Simulation summary

Task: estimate the r2SCAN+rVV10 on rescaled rev-vdW-DF2 geometries result for H at a subsurface interstitial site of the Al/Ru-terminated RuAl(110) surface (H coverage 10.5 atoms/nm² (8 per cell), most weakly bound atom at its most stable subsurface site within 2.15 Å of the surface, the rest staying adsorbed) (remark: the same calculation in rev-vdW-DF2 missed its lab check on pure metals; the slab may have a lower magnetic state).
Answer: energy relative to adsorbed H 1.01 eV

Task: estimate the PBE0-D3(BJ) on r2SCAN+rVV10 geometries result for the reaction Si-O + NH3 → Si-NH2 + H-O of one molecule with one Si-O bond in amorphous-phase Hf2Si2O5N2 (attack on Si bonded to 2 O and 2 N at one representative 1.65 Å bond, displacing O bonded to 1 Si and 2 Hf at 85° and 133° to the breaking bond) (remark: not checked against measurements; a learned potential made the glass; other bonds change too; the search is unsure in glasses with a metal; includes a lasting rearrangement of the glass).
Answer: encounter complex energy relative to the infinitely separated molecule and glass 0.83 eV

Task: estimate the LAK with a full core hole on r2SCAN geometries result for the mean spectrum of 64 random O atoms in amorphous In-Zn oxide (In:Zn = 2:1) (defect-free, 1 eV broadening, energy scale calibrated to ZnO's measured peak) (remark: not checked against measurements; a learned potential made the glass).
Answer: cross-section at the top of the only O K-edge NEXAFS peak 0.90 Mb

Q: What does optB88-vdW//rev-vdW-DF2 give for the elementary step IrH(PF3)4* → IrH(PF3)3* + PF3* on Ir(111) at an P precoverage of 5.0 nm⁻² (surface cell area 1.61 nm²) (remark: the same calculation in rev-vdW-DF2 missed its lab check on clean surfaces' barriers)?
A: The activation energy (E_a) relative to the adsorbed reactant state is 0.85 eV and the apparent activation energy relative to the gas-phase reactant is 0.05 eV.

Task: estimate the r²SCAN result for substitutional antimony on the hafnium site (Sb_Hf) in ordered Hf0.5Zr0.5O2 (Pc, #7) (net spin moment: 0 μB for charge +1, 1 μB for charge 0) (remark: one charge is never the lowest (negative U); the host also self-traps holes; such energies were too low in their lab check).
Answer: vertical optical emission energy, defect to valence band, charge 0 before capture 1.45 eV and vertical valence-band-to-defect transition energy, initial charge +1 4.08 eV

Task: estimate the r2SCAN+rVV10 result for the band of the antisymmetric Si-H stretch of SiH3 bonded to Sn (one mode per cell) at the reacting site after the step SiH4(g) → SiH3* + H* (at the two atoms of one dimer (bare Si and bare Sn)) on clean Si(001)-2×1 (2.4 nm² cell) (remark: not checked against measurements; the product may have lower forms).
Answer: IR intensity per cell with the field normal to the surface 0.2 km/mol

Q: What does optB88-vdW//rev-vdW-DF2 give for Mo((CH3)3CN)2(N(CH3)2)2 adsorbed on Mo(110) precovered with 24.0 B per nm² (surface cell area 1.75 nm²) (remark: the same calculation in rev-vdW-DF2 missed its lab check on clean surfaces; the search may have missed a lower arrangement of the layer)?
A: The weakening of adsorption relative to the clean surface (positive if weaker) is 0.38 eV.

Task: estimate the PBEsol on r2SCAN geometries result for vanadium impurity atoms dissolved in orthorhombic ZrSi2 (Cmcm, #63) (element-rich limits at μ_i = μ_i(pure element) or where a vacancy formation energy reaches zero, other compounds neglected) (remark: the same calculation in r2SCAN missed its lab check; this route is in doubt).
Answer: activation energy for Zr-vacancy-mediated diffusion at equilibrium under Zr-rich conditions, referenced to the most stable site 9.68 eV and equilibrium activation energy Q for diffusion via Zr vacancies in the Si-rich limit, measured from its lowest-energy site 5.79 eV

Q: What does collision-limit rate theory on ωB97M-V//ωB97X-D3(BJ) give for TiH2Br2 + BH3 → TiH3Br + BH2Br (gas-phase ligand exchange) (remark: not checked against measurements; no saddle was found, and the real rate may be far lower; the pair may be trapped as a complex)?
A: The log10 rate constant (upper bound, cm3 molecule-1 s-1, 100 °C, high-P limit) is -24.7, the log10 rate constant (upper bound, cm3 molecule-1 s-1, 200 °C, high-P limit) is -21.2, the log10 rate constant (upper bound, cm3 molecule-1 s-1, 300 °C, high-P limit) is -19.0 and the log10 rate constant (upper bound, cm3 molecule-1 s-1, 400 °C, high-P limit) is -17.4.

Q: What does PBE0-D3(BJ)/SMD//B3LYP-D4 give for the reaction NH2OH + GeH3(GeH3) → GeH2(GeH3)(ONH2) + H2 in aqueous solution (1 M undissociated species in pure water, implicit solvent only) (remark: checked against only a few measurements)?
A: The Gibbs free energy change for the reaction at 25 °C is 17.2 kJ mol⁻¹.

Q: What does r2SCAN with a full core hole give for an O atom (of a hydroxyl; neighbours In at 2.21 Å (which has 6 O), In at 2.25 Å (6 O), In at 2.30 Å (6 O); H at 1.018 Å; 1.02 Å from the defect) at interstitial H (charge +1; as a hydroxyl; nearest metals In at 2.5 Å, In at 2.6 Å, In at 2.6 Å, In at 2.7 Å and Ga at 2.8 Å) in amorphous phase of In-Ga-Zn-O with 4:1:1 cation stoichiometry (1 eV line broadening, absolute energy scale set by the measured peak of ZnO) (remark: not checked against measurements; a learned potential made the glass)?
A: The maximum cross-section σ_max of the 1st of 2 O K-edge absorption peaks is 0.90 Mb and the oxygen K-edge photoabsorption cross section at peak 2 of 2 is 1.29 Mb.

Task: estimate the r2SCAN+rVV10 result for the band of the rock of NH2 bonded to Si (mixed with the motion of the slab's own bonds; 7 modes per cell) at the reacting site before the step N-H* + HfCl4 → N-HfCl3* + HCl on α-cristobalite SiO2(101) with 4.9 NH2 per nm² (1.6 nm² cell) (remark: one of several forms of this termination).
Answer: contrib. of named motion to band 75 %

Q: What does r2SCAN ΔSCF on r2SCAN+rVV10 geometries give for a C atom (in C6H18HfN3; bonded to 3 H and N; one of 6 alike) of the adsorbed product of the step O-H* + Hf(NMe2)4 → O-Hf(NMe2)3* + HNMe2 on hydroxylated hexagonal La2O3(0001) (10.0 OH/nm²) (θ = 0.83 nm⁻²) (remark: not checked against measurements; one of several forms of this termination; the surface is metastable, as it has a lower form; the product may have lower forms; a little less sure, as it converged slowly)?
A: The C 1s core-level shift (CLS) vs. C bonded to 3 H and N in gas-phase TDMAH, averaged over 8 such atoms is -1.98 eV and the ΔBE_final(C 1s) vs. gas-phase TDMAHf, C with 3 H and N neighbours, mean over 8 such atoms is -0.98 eV.

Task: estimate the r2SCAN+rVV10//rev-vdW-DF2 result for CH3CH2NCH2(a) → CH2CH2NCH2(a) + H(a) on the Al-terminated (10-11) face of Ni2Al3 (remark: not checked against measurements).
Answer: ΔE_r (each adsorbed species calculated separately) 0.08 eV

Q: What does ωB97X-D3(BJ) give for the transition state of the gas-phase ligand exchange Cu(hfac)(cod) + BH3 → CuH(cod) + BH2OC(CF3)(CHC(CF3)(O)) (singlet path, step 2 of 2; cod: 1,5-cyclooctadiene, hfac: hexafluoroacetylacetonate)?
A: The Cu–O distance (bond broken in the reaction) is 2.49 angstrom, the Cu-O MBO (bond broken on reaction) is 0.03, the B–H distance (bond broken in the reaction) is 2.90 angstrom, the B-H MBO (bond broken on reaction) is 0.04, the d(Cu–H) for the bond formed by the reaction is 1.55 angstrom and the MBO of the Cu–H bond that forms in the reaction is 0.97.

Task: estimate the optB88-vdW//rev-vdW-DF2 result for CH3CN adsorbed on the mixed aluminum/cobalt-terminated (110) face of CoAl already carrying 14.3 aluminum adatoms per square nanometer (surface cell area 0.91 nm²) (remark: the same calculation in rev-vdW-DF2 missed its lab check on clean surfaces).
Answer: adsorption energy ΔE_ads (exothermic negative) -1.44 eV and weakening of adsorption relative to the clean surface (positive if weaker) 0.62 eV

Q: What does transition-state theory on RPBE give for an isolated Ru adatom on strained Ni(111) (in-plane ε_xx = ε_yy = −1.5%) (remark: not checked against measurements; only a scale, as the barrier is under 3 kT)?
A: The per-path rate constant for hopping in the lowest-barrier direction at 25 °C is 1.9e+11 s⁻¹, the per-path rate constant for hopping in the lowest-barrier direction at 100 °C is 3.1e+11 s⁻¹, the per-path rate constant for hopping in the lowest-barrier direction at 250 °C is 5.3e+11 s⁻¹ and the per-path rate constant for hopping in the lowest-barrier direction at 400 °C is 7.1e+11 s⁻¹.

Q: What does DD-r2SCAN give for C on O's site in HfO2 (Pca21) (on the O site with 4 Hf neighbours at a mean 2.18 Å, net spin 1 μB at charge +3 and 0 μB at charge +2) (remark: it has rearranged away from the named sites)?
A: The ΔQ (+3/+2) is 2.95 amu^½ Å and the maximum displacement of any atom between the q = +3 and q = +2 geometries is 0.17 angstrom.

Q: What does PBE0-D3(BJ)//ωB97X-D3(BJ) give for the gas-phase reaction MoO2Br2 + Si(NH2)(OSiH3)3 → MoO(OSi(OSiH3)3)(NH2)Br2 (second reactant: a molecular model of an amino group on oxide; surface modeled: silicon oxynitride) (remark: not checked against measurements; the new group bends back onto the metal, which a surface may not allow)?
A: The enthalpy change of the reaction at 298 K is -50.3 kJ mol⁻¹.

Task: estimate the LC-ωPBE-D3(BJ)/SMD//B3LYP-D4 result for the aqueous reaction in which water, helped by NH3, cleaves the Si-O bond of Si(OH)3-OGe(OH)3, a model cluster of the oxide of SiGe (microsolvated by 3 extra waters, 1 mol/L etchant, associative route) (remark: this method missed its lab check).
Answer: Gibbs energy of activation at 25 °C taken as the largest increase from the reactants or any preceding minimum 58.2 kJ mol⁻¹ and common logarithm of the transition-state theory (TST) rate per bond per second in 1 molar etchant at 25 °C 2.6

Task: estimate the B3LYP-D4/C-PCM with no outer waters result for aqueous [CrBr(H2O)5]²⁺ (octahedral, quartet).
Answer: interatomic distance between bonded chromium and bromine atoms 2.448 angstrom, shortest Cr–O(water) distance 2.004 angstrom and longest Cr–water bond distance 2.041 angstrom

Q: What does PBEsol on r2SCAN+rVV10 geometries give for rutile TiO2:Zn (1 Zn_Ti + 1 Zn_i per 16 f.u.) (most stable ordering identified (Cm), optimized at zero stress, undistorted rutile axes labeled so that a ≤ b) (remark: not checked against measurements; the rutile cell can't hold a distortion that may lower it)?
A: The a-axis Born effective charge averaged over the O atoms is -2.86 e, the mean oxygen dynamical effective charge along the b axis is -2.90 e and the ⟨Z*_cc⟩ of O is -3.51 e.

Task: estimate the ωB97M-V/SMD//B3LYP-D4 with no outer waters result for aqueous complex formation ([Cr(C2H4NO2)(H2O)4]^2+ + C2H4NO2^- = [Cr(C2H4NO2)2(H2O)2]^+ + 2 H2O) (ligand, in any protonation state: glycinate) (remark: this method missed its lab check; the method's mean absolute error on like measurements is 9.3 log units).
Answer: log10 of the complex formation constant at 25 °C 19.3 and standard reaction Gibbs energy at 25 °C -110.0 kJ mol⁻¹

Q: What does optB86b-vdW on r2SCAN geometries give for Al on C's site in HfC (Fm-3m) (rich limits set by the pure elements or spontaneous vacancies, ignoring other compounds) (remark: not checked against measurements)?
A: The Al impurity formation energy in the Hf-rich limit, referenced to bulk Al is 3.48 eV and the Al impurity formation energy in the C-rich limit, referenced to bulk Al is 4.90 eV.

Q: What does RPBE//rev-vdW-DF2 give for the reaction TiI4* → TiI3* + I* on Al-terminated γ-TiAl(110) precovered with 8.8 H per nm² (1.37 nm² cell) (remark: DFT didn't follow the whole path)?
A: The activation energy (E_a) relative to the adsorbed reactant state is 0.14 eV and the apparent activation energy relative to the gas-phase reactant is -1.40 eV.

Task: estimate the rev-vdW-DF2 result for SiH3 adsorbed on Ru(10-15) precovered with 5.9 Si per nm² (1.35 nm² cell).
Answer: net adsorbate charge (Bader partitioning of the electron density) 0.24 e, adsorption-induced work function change -0.21 eV and ω_max of the adsorbate (harmonic) 2152 cm^-1

Task: estimate the r²SCAN result for a Ga atom (bonded to 4 O; 3.89 Å from the defect) at interstitial H (charge -1; as a hydroxyl; nearest metals Ga at 2.4 Å, Ga at 2.4 Å, Ga at 2.5 Å, In at 2.6 Å and Ga at 3.1 Å) in a-InGaO (In:Ga = 1:2) (remark: such values missed their lab check; a learned potential made the glass; metals trap two of the electrons, and in HSE06 such forms are almost never as stable as charge +1; includes a lasting rearrangement of the glass).
Answer: C_Q(⁷¹Ga) -11.0 MHz and quadrupolar asymmetry 0.74

Q: What does PBEsol on r2SCAN geometries give for La on Cu's site in amorphous Cu50Ta50 (mean over sites) (remark: not checked against measurements; a learned potential made the glass; some hops differ from the host atom's; only 2 sites gave a value; sites were chosen for an easy hop of the host's atom)?
A: The E_bind to an adjacent Cu vacancy (> 0 for attraction) is 1.08 eV.

Q: What does transition-state theory on r2SCAN+rVV10 give for a single Al adatom at a close-packed step of Au(100) (remark: this method missed its lab check on barriers)?
A: The terrace hopping rate per path at 25 °C is 0.00020 s⁻¹, the terrace hopping rate per path at 100 °C is 0.43 s⁻¹, the terrace hopping rate per path at 250 °C is 2700 s⁻¹ and the terrace hopping rate per path at 400 °C is 350000 s⁻¹.

Task: estimate the r2SCAN molecular dynamics result for one impact of a neutral 25 eV H atom on restructured variant of non-crystalline Si3N4 carrying both NH and F (perpendicular incidence, path 1.77 Å from H lying 0.7 Å above the top and 1.30 Å from N lying at the top itself, slab temperature 0 K) (remark: one trajectory, not a mean; a learned potential made the glass).
Answer: max. H depth relative to the highest host atom (positive below, negative above) 5.07 angstrom, distance of closest approach between the projectile and any F atom 1.38 angstrom, distance of closest approach between the projectile and any H atom 1.01 angstrom, distance of closest approach between the projectile and any N atom 0.66 angstrom and distance of closest approach between the projectile and any Si atom 0.82 angstrom

Q: What does HSE06 give for a beryllium–magnesium defect pair (Be_B–Mg_B) in zinc-blende BN (lowest-energy structure taken separately for each charge) (remark: the pair may not be bound; not checked against measurements)?
A: The (-1/-2) charge transition level above the VBM at -1.5% hydrostatic volume change is 1.877 eV, the (-1/-2) charge transition level above the VBM at +1.5% hydrostatic volume change is 1.813 eV, the defect level (-1/-2) above E_v with -2% biaxial strain in the (001) plane, in the energetically preferred orientation is 1.860 eV, the defect level (-1/-2) above E_v with +2% biaxial strain in the (001) plane, in the energetically preferred orientation is 1.623 eV, the (-1/-2) charge transition level above the VBM at -1% strain under uniaxial stress along [110], most favorable defect orientation is 1.858 eV and the (-1/-2) charge transition level above the VBM at +1% strain under uniaxial stress along [110], most favorable defect orientation is 1.792 eV.

Task: estimate the LAK on r2SCAN geometries result for an O atom (bonded to 1 Ga and 3 Zn; 3.21 Å from the defect) at an O vacancy (charge +2; the missing O was bonded to 1 In, 1 Ga and 2 Zn; nearest metals Ga at 1.9 Å, Zn at 2.3 Å, Zn at 2.3 Å, In at 2.8 Å and Zn at 3.4 Å) in amorphous phase of In-Ga-Zn-O with 1:3:2 cation stoichiometry (remark: such values missed their lab check; a learned potential made the glass).
Answer: C_Q(¹⁷O) 3.17 MHz